Computed values

| Formula | Space group | System | Theory | Remark | Result | observed |
|---|---|---|---|---|---|---|
| NiCo₃Si₈ | Pmmm, No. 47 | - | LDA | - | density of states within about 0.4 eV of the Fermi level 0.274 states/eV per atom | - |
| In2AlP2As | P3m1 | neutral P-on-In antisite (next to 3 As and 1 P), 24-atom cell, from the pure elements | r2SCAN | - | formation energy 2.39 eV | - |
| Co₂TaTiSi₂ | Pmn2₁, No. 31 | - | PBE | doubtful: it includes the strain energy of another functional's geometry | formation energy -0.76 eV per atom | - |
| wurtzite magnesia | P6₃mc, No. 186 | - | HSE06 | - | calculated band gap 5.11 eV | MgO (rock salt, Fm-3m): band gap = 7.7 eV |
| Ga₅P₂As₂Sb | R3m, No. 160 | - | MACE-MPA-0 (machine-learned potential) | - | elastic constant C44 30.73 GPa; Poisson's ratio (Hill average) 0.279; Vickers hardness (empirical estimate) 4.995 GPa; longitudinal speed of sound in a polycrystal 4.743 km/s; transverse speed of sound in a polycrystal 2.627 km/s; elastic Debye temperature 303.6 K | - |
| HfTiSi2 | P21/m | (010) surface, 7.4 Å film | PBEsol | - | density of states within about 0.2 eV of the Fermi level 0.618 states/eV per atom | - |
| KNaTaNbO6 | Pmmm | - | PBEsol | - | calculated band gap 1.82 eV | - |
| Zn₂MgO₃ | - | (010)-oriented slab, thickness ≈ 15 Å, indexed as {110} in the underlying cubic cell, Cd substituted for the outermost Zn | PBEsol | - | electron affinity 4.55 eV | - |
| BiPbBaSbS₆ | Cm, No. 8 | - | PBE | - | density 5.320 g/cm³; mean distance to the nearest neighbour 2.659 Å; lattice constant a 12.25 Å; lattice constant b 7.184 Å; lattice constant c 7.410 Å; β of the conventional cell 123.9 ° | - |
| Al₅GaAs₆ | Pmm2, No. 25 | neutral arsenic-site vacancy (site 2 of 4), periodic cell with 24 atoms | PBEsol | - | mean outward shift of the defect site's first shell of neighbours -0.253 Å; largest shift of a host atom 0.516 Å | - |
| PtGeSb₂Te₅ | P3m1, No. 156 | antimony-site tin (site 1 of 2), 12.5% Sn doping | rev-vdW-DF2 | - | density of states within about 0.4 eV of the Fermi level 0.504 states/eV per atom | - |
| antimony(III) sulfide | Pnma, No. 62 | isolated sheet, N = 3 layers | LDA | - | ionization potential 5.59 eV | - |
| AlBP2 | P3m1 | (11-20) surface, 10.5 Å film | PBEsol | - | ionization potential 4.81 eV | - |
| InGaSe2 | P3m1 | Fe substituting for Ga (site 1 of 2), 1 in 8 | r2SCAN0 | - | calculated widest gap near the Fermi level 1.420 eV; calculated gap between filled and empty levels 1.420 eV; net spin moment of the cell 5 μB; largest spin moment on one atom 3.801 μB | - |
| HfTa2Nb2C5 | Imm2 | (010) surface, 4.5 Å film | PBEsol | - | surface energy 1.97 J/m² | - |
| HfTa2C3 | P-3m1 | (10-10) surface, 11.0 Å film | revPBE | - | density of states within about 0.2 eV of the Fermi level 0.282 states/eV per atom | - |